First-principles data

SOGGA predicts that Y replacing Zr (YZr) in tetragonal HfZrCu2Sn4 in P4mm, #99 (1 in 4) has a ΔE_sub of -0.39 eV.
SevenNet-0 (machine-learned potential) gives Ag replacing Au (AgAu) in monoclinic Zr2AuAl2 in C2/m, #12 (1 in 6) a ΔE_sub of 1.00 eV.
PET-OMat-S (machine-learned potential) predicts that Nb replacing Ge (NbGe) in α-GeTe in R3m, #160 (1 in 27) has a ΔE_sub of 0.92 eV.
PET-OMat-S (machine-learned potential) gives Ge replacing Al (GeAl) (site 3 of 3) in monoclinic SrAl12 in C2/m, #12 (1 in 24) a ΔE_sub of 0.42 eV.
SevenNet-0 (machine-learned potential) predicts that Si substituting for Ga in Pd7GaAs2 in I4/mmm (1 in 5) has a ΔE_sub of 0.36 eV.
DFT (r2SCAN) predicts that Pt replacing Ni (PtNi) in tetragonal Ru3NiAl4 in I4/mmm, #139 (1 in 4) has a ΔE_sub of -1.11 eV.
DFT (LDA) predicts that Al substituting for Ge (site 12 of 12) in SnGe12Si3 in Pm (1 in 24) (remark: doubtful: it includes the strain energy of another functional's geometry) has a ΔE_sub of 0.39 eV.
PET-OMat-S (machine-learned potential) predicts that Pd replacing Ni (PdNi) (6-fold site) in trigonal Ni2AuSe3 in P-3m1, #164 (1 in 12) has a ΔE_sub of -0.17 eV.
r2SCAN+D3(BJ) predicts that Sb substituting for Te (next to 3 Ca and 3 Sr) in SrCa2Te3 in P-3m1 (1 in 12) (remark: doubtful: it includes the strain energy of another functional's geometry) has a ΔE_sub of 2.64 eV.
DFT (PBEsol) predicts that Ag substituting for Mg in Mg2Rh in I4/mcm (1 in 16) has a ΔE_sub of 0.92 eV.
BLYP predicts that Bi replacing Cd (BiCd) (next to 2 S and 2 Se) in tetragonal ordered CdS0.75Se0.25 in P-4m2, #115 (1 in 16) (remark: doubtful: it includes the strain energy of another functional's geometry) has a ΔE_sub of 2.01 eV.
hybrid DFT (HSE06) predicts that Sn substituting for Sb in Ti4AuSbN2 in P-6m2 (1 in 4) has a ΔE_sub of -0.20 eV.
optPBE-vdW predicts that As replacing S (AsS) (site 1 of 7) in trigonal Ta2Sn2S7Se in P3m1, #156 (1 in 28) has a ΔE_sub of 1.80 eV.
MACE-MPA-0 (machine-learned potential) predicts that Ga substituting for In in Ni3InSn2 in P6/mmm (1 in 6) has a ΔE_sub of -0.15 eV.
DFT (PBEsol) gives Cu replacing W (CuW) in cubic WO3 (1 in 8) (remark: doubtful) a ΔE_sub of 11.80 eV.
DFT (r2SCAN) predicts that Hg replacing In (HgIn) (site 2 of 3) in monoclinic YSc3In3N7 in Cm, #8 (1 in 9) has a ΔE_sub of 3.41 eV.
MS1 predicts that Hg replacing Ag (HgAg) in cubic NaAg3TiTe4 in P-43m, #215 (1 in 12) (remark: doubtful: it includes the strain energy of another functional's geometry) has a ΔE_sub of 0.58 eV.
vdW-DF3-opt1 gives Ga replacing Pt (GaPt) (next to 4 Pd and 8 Pt) in tetragonal MoPt6Pd in P4/mmm, #123 (1 in 24) a ΔE_sub of -1.12 eV.
MACE-MPA-0 (machine-learned potential) predicts that Li substituting for Ga in Hf5Ga in Cmmm (1 in 6) has a ΔE_sub of 2.01 eV.
hybrid DFT (HSE06) gives Ni replacing Fe (NiFe) (12-fold site) in epsilon-Fe5Al8 (1 in 10) (remark: doubtful: it includes the strain energy of another functional's geometry) a ΔE_sub of -0.66 eV.
PET-OMAD-S (machine-learned potential) gives Ge replacing In (GeIn) in orthorhombic MgLa3Pt2AuIn2 in Amm2, #38 (1 in 8) a ΔE_sub of -0.22 eV.
DFT (r2SCAN) predicts that P replacing Ge (PGe) (next to 1 Ge, 1 Si and 2 Sn) in monoclinic ordered Sn0.3Ge0.3Si0.4 in Cm, #8 (1 in 9) has a ΔE_sub of 0.47 eV.
PET-OMat-S (machine-learned potential) gives Pb replacing Y (PbY) in AlB2-type YB2 (1 in 8) a ΔE_sub of 3.82 eV.
DFT (PBEsol) predicts that Ag substituting for Pt in Ru2PtCuAl2 in P4/mmm (1 in 4) has a ΔE_sub of 1.57 eV.
r2SCAN+SOC gives Sn replacing In (SnIn) in monoclinic Y2ScInN4 in C2/m, #12 (1 in 4) a ΔE_sub of 1.23 eV.
DFT (PBEsol) gives Zn substituting for Si (4-fold site) in IrNiSi4 in R-3m (1 in 16) a ΔE_sub of 0.59 eV.
PET-MAD-S 1.6 (machine-learned potential) predicts that Sc replacing Zr (ScZr) in 1T-ZrTe2 in P-3m1, #164 (1 in 9) (remark: doubtful: it includes the strain energy of another functional's geometry) has a ΔE_sub of -0.19 eV.
DFT (PBEsol) predicts that Pb replacing Sn (PbSn) in trigonal Hf3Sn2S2Se8 in P-3m1, #164 (1 in 6) (remark: doubtful: it includes the strain energy of another functional's geometry) has a ΔE_sub of 1.14 eV.
hybrid DFT (HSE06) predicts that O substituting for N (next to 4 Ge) in HfGe5N8 in R-3m (1 in 16) (remark: doubtful: it includes the strain energy of another functional's geometry) has a ΔE_sub of -1.04 eV.
r2SCAN+D3(BJ) predicts that Ga substituting for Si in CdSiP2 in I-42d (1 in 8) has a ΔE_sub of 0.77 eV.
MS-PBEl gives Ca replacing In (CaIn) in φ-AgIn2 in I4/mcm, #140 (1 in 16) (remark: doubtful: it includes the strain energy of another functional's geometry) a ΔE_sub of -1.16 eV.
r2SCAN+D3(BJ)-ATM+SOC predicts that Cd replacing Ga (CdGa) (site 2 of 4) in trigonal ordered GaTe0.75S0.25 in P-3m1, #164 (1 in 24) (remark: doubtful: it includes the strain energy of another functional's geometry) has a ΔE_sub of 0.90 eV.